Calculated properties

Q: What does PBEsol give for Ca2Pd3Ga (space group R-3m)?
A: The cell volume per atom is 18.3 Å³/atom.

Task: estimate the WC result for tetragonal Ba2 H4 Pd1 (space group I4/mmm).
Answer: formation energy -0.53 eV atom⁻¹

Q: What does HSE06 give for trigonal Br6 Li1 Rb1 Te1 (space group P312)?
A: The calculated bandgap energy is 3.36 eV.

Task: estimate the PBEsol result for trigonal F6 In1 Na1 Sr1 (space group P312).
Answer: VRH shear modulus G 20.87 GPa, Young's modulus (Voigt–Reuss–Hill average) 55.01 GPa, elastic stiffness coefficient c11 77.94 GPa, elastic stiffness coefficient c12 40.80 GPa, elastic stiffness coefficient c13 41.23 GPa and elastic stiffness coefficient c33 57.17 GPa

Q: What does HSE06 give for tetragonal Ca1 Cd1 O2 (space group P4/mmm) (remark: doubtful: it includes the strain energy of another functional's geometry)?
A: The energy of mixing ΔE_mix (reference states: CaO and CdO, both in space group Fm3̄m) is -18.1 meV atom⁻¹.

Q: What does HSEsol give for BaCaMgTe3 (space group Cmcm) (+1.5% biaxial strain in the (100) plane)?
A: The calculated minimum vertical band gap is 2.372 eV.

Task: estimate the PBEsol+DMFT result for BaSrCuO2Se (space group I4/mmm).
Answer: largest lasting magnetic moment of any d shell in the paramagnetic regime 0.016 μ_B, largest instantaneous d-shell moment m_inst 0.337 μ_B and m*/m_band 1.002

Task: estimate the HSE06 result for Cd2Si2PSb2As (space group C2).
Answer: average distance between As and its 4 nearest neighbours 2.562 angstrom and average distance between Sb and its 4 nearest neighbours 2.665 angstrom

Q: What does r2SCAN+D3(BJ) give for orthorhombic Ag1 Ga1 Hg2 S2 Se2 (space group Fmm2)?
A: The hole conductivity effective mass (directional harmonic mean) is 0.540 m_e and the energy of mixing ΔE_mix (reference states: AgHg₂GaSe₄ and AgHg₂GaS₄, both in space group I4̄2m) is 4.891 meV atom⁻¹.

Q: What does PBEsol give for orthorhombic Mo4 Nb1 Ti1 (space group Cmm2)?
A: The lowest Γ-point phonon frequency excluding acoustic modes (imaginary reported as negative) is 69.13 cm^-1.

Q: What does HSE06 give for BaSrZnO2Br2 (space group Cm) (remark: doubtful: it includes the strain energy of another functional's geometry)?
A: The energy of mixing ΔE_mix (reference states: Ba₂ZnO₂Br₂ and Sr₂ZnO₂Br₂, both in space group C2/m) is 5.687 meV atom⁻¹.

Task: estimate the HSE06+D3(BJ) result for TiSnSe4 (space group P-3m1).
Answer: calculated bandgap energy 0.43 eV